amorphous In-Zn oxide (In:Zn = 1:3), Zn atom (bonded to 4 O; 3.24 Å from the defect) at interstitial H (charge -1; as H on metal; nearest metals Zn at 1.7 Å, Zn at 1.7 Å, Zn at 2.6 Å, In at 3.0 Å and Zn at 3.1 Å) | LAK on r²SCAN geometries (remark: such values missed their lab check; a learned potential made the glass; usually not the lowest form at this charge; includes a lasting rearrangement of the glass) | zinc-67 quadrupolar coupling C_Q: 20.8 MHz
amorphous In-Ga-Zn oxide (In:Ga:Zn = 4:2:3), Zn atom (bonded to 5 O at 1.99 to 2.37 Å), defect-free, quenched sample 2 | DFT-r2SCAN (remark: such values missed their lab check; a learned potential made the glass) | zinc-67 quadrupolar coupling C_Q: -13.1 MHz | quadrupole asymmetry parameter η: 0.10